DFT results

With LDA, we obtain for InNbSe2Te2 (P2/m) a mean density of states in a window of roughly ±0.4 eV centred on E_F of 0.457 states/eV per atom, an isotropic shear modulus μ (Hill approximation) of 22.14 GPa, a Young's modulus (Voigt–Reuss–Hill average) of 57.56 GPa and a Poisson's ratio (Hill) of 0.300.

Calculations on Sr3Ba (Fm-3m) with r²SCAN yield a mean density of states in a window of roughly ±0.4 eV centred on E_F of 1.416 states/eV per atom, an isotropic shear modulus μ (Hill approximation) of 6.00 GPa, a Young's modulus (Voigt–Reuss–Hill average) of 15.22 GPa, a ΔH_mix from the Im-3m end members Ba and Sr of -0.445 meV/atom and a Poisson's ratio (Hill) of 0.269.

Calculations on Ir2CoSi6 (Immm) with r²SCAN yield a mean density of states in a window of roughly ±0.4 eV centred on E_F of 0.337 states/eV per atom.

Calculations on a V(S)^{0} center (site 4 of 4) in NbTa3S8 (Cm) (calculated in a cell of 24 atoms) with LDA (remark: doubtful) yield a mean density of states in a window of roughly ±0.4 eV centred on E_F of 0.521 states/eV per atom.

Calculations on Al substituting for V in MoVS4 (P-6m2) (1 in 4) with rev-vdW-DF2 yield a mean density of states in a window of roughly ±0.4 eV centred on E_F of 0.369 states/eV per atom, a DOS spin polarization near E_F of 16.20 %, a total magnetic moment per cell of 2.5 μ_B and a maximum spin magnetic moment on a single atom of 0.757 μ_B.

Calculations on a V(Si)^{0} center (site 1 of 2) in MoHfSi2C4 (P3m1) (calculated in a cell of 32 atoms) with LDA yield a mean density of states in a window of roughly ±0.4 eV centred on E_F of 0.374 states/eV per atom.

Calculations on a V(Mo)^{0} center (next to 3 Mo, 3 Nb and 2 W) in Mo3W3Nb (R3m) (calculated in a cell of 28 atoms) with GGA-PBE yield a mean density of states in a window of roughly ±0.4 eV centred on E_F of 0.569 states/eV per atom.

With PW91, we obtain for a Br(Se) center in PdSbSe (P213) (1 in every 8 substituted) a mean density of states in a window of roughly ±0.4 eV centred on E_F of 0.361 states/eV per atom.

With RPBE, we obtain for a V(N)^{0} center (site 2 of 2) in Ti4CN3 (P-3m1) (calculated in a cell of 32 atoms) a mean density of states in a window of roughly ±0.4 eV centred on E_F of 0.312 states/eV per atom.

With GGA-PBEsol, we obtain for N substituting for C in Si2CGe (P63mc) (1 in 8) a mean density of states in a window of roughly ±0.4 eV centred on E_F of 0.213 states/eV per atom.

Calculations on a Cl(N) center in WHfN2 (P-6m2) (1 in every 18 substituted) with GGA-PBE yield a mean density of states in a window of roughly ±0.4 eV centred on E_F of 0.271 states/eV per atom.

Calculations on an As(Si) center (next to 4 Pt, 3 Si and 3 Zr) in PtZrSi2 (Pmn21) (x_As = 6.25%) with LDA yield a mean density of states in a window of roughly ±0.4 eV centred on E_F of 0.359 states/eV per atom.

With AM05, we obtain for zinc-blende SnGe a mean density of states in a window of roughly ±0.4 eV centred on E_F of 0.056 states/eV per atom.

Calculations on a V(Sb)^{0} center in La5Sb3 (P63/mcm) (calculated in a cell of 32 atoms) with r²SCAN yield a mean density of states in a window of roughly ±0.4 eV centred on E_F of 1.026 states/eV per atom.

Calculations on Hf substituting for Ti (site 3 of 3) in Ti3Co4Al5 (Pm) (1 in 6) with GGA-PBEsol yield a mean density of states in a window of roughly ±0.4 eV centred on E_F of 0.758 states/eV per atom.

With r²SCAN, we obtain for Zr2As3Se (P4mm) a mean density of states in a window of roughly ±0.4 eV centred on E_F of 0.209 states/eV per atom.

With PW91, we obtain for O substituting for N (next to 6 Mo) in TaMoCN (P3m1) (25% O) a mean density of states in a window of roughly ±0.4 eV centred on E_F of 0.402 states/eV per atom.

With SCAN, we obtain for a Hg(Cd) center in B1 CdO (1 in every 16 substituted) a mean density of states in a window of roughly ±0.4 eV centred on E_F of 0.164 states/eV per atom.

Calculations on Sr5Sb2PO12 (P-1) with LDA yield a mean density of states in a window of roughly ±0.4 eV centred on E_F of 0.096 states/eV per atom.

With LDA, we obtain for Sr2ZrRuO6 (C2/m) a mean density of states in a window of roughly ±0.4 eV centred on E_F of 0.415 states/eV per atom and a maximum spin magnetic moment on a single atom of 0.001 μ_B.

Calculations on Pd (Fm-3m) with LAK (remark: doubtful) yield a mean density of states in a window of roughly ±0.4 eV centred on E_F of 1.627 states/eV per atom.

Calculations on a Sn(Al) center (site 1 of 2) in Hf3Al4C6 (R-3m) (x_Sn = 6.25%) with GGA-PBE yield a mean density of states in a window of roughly ±0.4 eV centred on E_F of 0.126 states/eV per atom.

Calculations on an Al(Mg) center in Ni3Mg3As4 (R3m) (1 in every 9 substituted) with GGA-PBEsol yield a mean density of states in a window of roughly ±0.4 eV centred on E_F of 0.441 states/eV per atom.

Calculations on Al3Pt2Ru (P2/m) with GGA-PBEsol yield a mean density of states in a window of roughly ±0.4 eV centred on E_F of 0.314 states/eV per atom.

Calculations on Nb (Im-3m) with GGA-PBE (remark: doubtful) yield a mean density of states in a window of roughly ±0.4 eV centred on E_F of 1.407 states/eV per atom.

With GGA-PBEsol, we obtain for a neutral C vacancy (site 2 of 3) in Ta3Nb2C5 (C2/m) (30-atom cell) a mean density of states in a window of roughly ±0.4 eV centred on E_F of 0.350 states/eV per atom.

Calculations on TaTiC2 (P4/mmm) with GGA-PBE yield a mean density of states in a window of roughly ±0.4 eV centred on E_F of 0.274 states/eV per atom.

With LDA, we obtain for NbZr3O8 (Pmm2) (remark: doubtful) a mean density of states in a window of roughly ±0.4 eV centred on E_F of 0.298 states/eV per atom.

Calculations on Ti3CN2 (P-3m1) with r2SCAN+D3(BJ) yield a mean density of states in a window of roughly ±0.4 eV centred on E_F of 0.356 states/eV per atom.

With GGA-PBE, we obtain for Nb2CaBaO6 (P4mm) a mean density of states in a window of roughly ±0.4 eV centred on E_F of 0.259 states/eV per atom.

With LAK, we obtain for an Al(Ge)^{0} center in AlTi4GeC2 (P-6m2) (biaxially strained by -1.2% in the (0001) plane (ordered-cell indices), supercell of 32 atoms) a mean density of states in a window of roughly ±0.4 eV centred on E_F of 0.351 states/eV per atom.

Calculations on Al3Cu2 (P-3m1) with AM05 yield a mean density of states in a window of roughly ±0.4 eV centred on E_F of 0.286 states/eV per atom.